a wurtzite Al₀.₆₇Sc₀.₃₃N(0001) capacitor with Ru(0001) electrodes under short-circuit boundary conditions (8 cation planes thick, ordered alloy with zigzag chains of the rarer cation, hcp Ru strained to fit the film, abrupt single-domain model, with 1/3 N added for each outermost cation at its top interface, polarized away from the top interface) was studied in TASK on r2SCAN+rVV10 geometries (remark: not checked against measurements), where its shift of the top interface's electron barrier from the stoichiometric interface's equals 0.63 eV.

Within TASK on r2SCAN+rVV10 geometries, a shorted capacitor of polar (Pca21) Hf0.5Zr0.5O2 (111) between Rh(111) electrodes (6 cation planes thick, ordered alloy, fcc Rh strained to fit the film, abrupt single-domain model, polarization counted from cubic fluorite, with 1 O added for each outermost cation at its top interface, polarized toward the top interface) (remark: not checked against measurements) is found to have a shift of the top interface's electron barrier from the stoichiometric interface's of 0.94 eV.

a short-circuited TiN(111)/Hf₀.₅Zr₀.₅O₂(001)/TiN(111) capacitor with a polar Pca2_1 film and Ti-terminated electrodes (8 cation planes thick, ordered alloy, rock-salt TiN strained to fit the film, abrupt single-domain model, polarization counted from cubic fluorite, with 1/2 O removed and 1/2 N added for each outermost cation at its top interface, polarized toward the top interface) was studied in RPBE on r2SCAN+rVV10 geometries (remark: not checked against measurements; the film became distorted at an interface; the reference film became distorted at an interface), where its shift of the top interface's electron barrier from the stoichiometric interface's equals 0.13 eV.

Within PBEsol on r2SCAN+rVV10 geometries, a shorted metal-ferroelectric-metal structure of Pca2_1 ZrO₂(111) with Ru(0001) as top and bottom electrodes (6 cation planes thick, hcp Ru strained to fit the film, abrupt single-domain model, polarization counted from cubic fluorite, with 1/2 O removed for each outermost cation at its top interface, polarized away from the top interface) (remark: not checked against measurements) is found to have a shift of the top interface's electron barrier from the stoichiometric interface's of -0.19 eV.

Within RPBE on r2SCAN+rVV10 geometries, a wurtzite Al₀.₆₇Sc₀.₃₃N(0001) capacitor with short-circuited Mo(110) electrodes (8 cation planes thick, ordered alloy with zigzag chains of the rarer cation, bcc Mo strained to fit the film, abrupt single-domain model, with 1/3 N added for each outermost cation at its top interface, polarized away from the top interface) (remark: not checked against measurements; an electrode reconstructed) is found to have a shift of the top interface's electron barrier from the stoichiometric interface's of 0.11 eV.

a shorted capacitor of polar (Pca21) Hf0.5Zr0.5O2 (001) between Si-ended CoSi2(001) electrodes (8 cation planes thick, ordered alloy, fluorite-type CoSi2 strained to fit the film, abrupt single-domain model, polarization counted from cubic fluorite, with 1/2 O added and 1/2 H added for each outermost cation at its top interface, polarized away from the top interface) was studied in LDA on r2SCAN+rVV10 geometries (remark: not checked against measurements; the electrode is strained by up to 5.1%; an electrode reconstructed), where its shift of the top interface's electron barrier from the stoichiometric interface's equals 0.78 eV.

Within LDA on r2SCAN+rVV10 geometries, a shorted capacitor of polar (Pca21) Hf0.5Zr0.5O2 (001) between O-ended IrO2(100) electrodes (8 cation planes thick, ordered alloy, rutile IrO2 strained to fit the film, abrupt single-domain model, polarization counted from cubic fluorite, with 1 O added for each outermost cation at its top interface, polarized toward the top interface) (remark: not checked against measurements; carriers spilled into the film in r2SCAN+rVV10, so barriers and fields reflect a pinned band edge, not the interface; the reference film became distorted at an interface) is found to have a shift of the top interface's electron barrier from the stoichiometric interface's of 3.07 eV.